Computed values

With DFT-PBEsol, we obtain for a (10-10) slab of wurtzite CdSe (P6_3mc) (7.6 Å thick film) (remark: doubtful: it includes the strain energy of another functional's geometry) a surface energy γ of 0.29 J/m2.